Calculated properties

r²SCAN+rVV10 on rev-vdW-DF2 geometries run on pristine (111) facet of Ag, ordered monolayer of the sulfonic acid C6H6O3S (R-SO3H → RSO3* + ½ H2, R = phenyl), surface density 3.97 molecules per nm², 2 in each cell (remark: not checked against measurements) finished: per-molecule reaction energy ΔE_r (from the uncoated surface and gaseous reactant, ΔE_r < 0 favorable) = -1.44 eV, work function of the unfunctionalized surface = 4.55 eV
rev-vdW-DF2 run on bare Ru(0001), ordered monolayer of the carboxylic acid C8H8O2 (R-COOH → RCOO* + ½ H2, R = benzyl), 3.97 molecules per nm², 2 per cell (remark: not checked against measurements) finished: per-molecule reaction energy ΔE_r (from the uncoated surface and gaseous reactant, ΔE_r < 0 favorable) = -1.92 eV, reaction energy per unit area relative to the uncoated surface and gas-phase molecules (negative = favorable) = -7.6 eV/nm², work function of the unfunctionalized surface = 5.34 eV
r²SCAN+rVV10 on rev-vdW-DF2 geometries run on hydroxylated m-HfO2(-111) with 2.3 μ1-OH and 2.3 bridging OH per nm², ordered monolayer of the silanetriol C10H7F17O3Si (O-H* + R-Si(OH)3 → O-Si(OH)2R* + H2O, R = 1H,1H,2H,2H-perfluorodecyl), surface density 2.29 molecules per nm², 1 in each cell (remark: not checked against measurements; the silanes aren't cross-linked; protons moved, so the layer isn't quite the equation's product; includes a rearrangement of the surface) finished: per-molecule reaction energy ΔE_r (from the uncoated surface and gaseous reactant, ΔE_r < 0 favorable) = -2.35 eV
BEEF-vdW on rev-vdW-DF2 geometries run on bare CoSi2(111), ending in a Si-Co-Si trilayer, ordered monolayer of the carboxylic acid C11H5F17O2 (R-COOH → RCOO* + ½ H2, R = 1H,1H,2H,2H-perfluorodecyl), surface density 3.28 molecules per nm², 2 in each cell (remark: not checked against measurements) finished: per-molecule reaction energy ΔE_r (from the uncoated surface and gaseous reactant, ΔE_r < 0 favorable) = -1.72 eV, work function of the unfunctionalized surface = 5.37 eV